DFT results

MACE-MPA-0 (machine-learned potential) gives MoFeSi₂ [P2₁] a bulk modulus K of 172 GPa.